Calculated properties

Cl on As's site in Al8SbAs7 in F-43m (an ordered alloy, on the 24g site with 4 Al neighbours at a mean 2.47 Å) was studied in HSE06, where its shortest Cl–Al separation, defect charge +2 equals 2.44 angstrom, its Δr(Cl) from the lattice site, q = +2 equals 0.29 angstrom, its shortest Cl–Al separation, defect charge 0 equals 2.36 angstrom and its Δr(Cl) from the lattice site, q = 0 equals 1.00 angstrom.